gas-phase dissociative electron attachment e⁻ + ZnMe(nBu) → Zn(nBu) + CH3⁻ by ωB97M-V//ωB97X-D3(BJ) (remark: not checked against measurements) → thermochemical threshold energy at 0 K 3.09 eV
the gas-phase dissociative ionization e⁻ + SiH2F → SiH2⁺ + F + 2 e⁻ by PBE0-D3(BJ)//ωB97X-D3(BJ) (remark: not checked against measurements) → thermochemical threshold energy at 0 K 14.35 eV
gas-phase dissociative ionization e⁻ + Hf(MeCp)(NMe2)3 → Hf(NMe2)3 + MeCp⁺ + 2 e⁻ by PBE0-D3(BJ)//ωB97X-D3(BJ) (remark: not checked against measurements; a ground state's spin is unsure) → thermochemical threshold energy at 0 K 12.06 eV
dissociative attachment process e + RuF2(CO)2 → F⁻ + RuF(CO)2 in the gas phase by PBE0-D3(BJ)//ωB97X-D3(BJ) (remark: not checked against measurements; a ground state's spin is unsure) → thermochemical threshold energy at 0 K -0.02 eV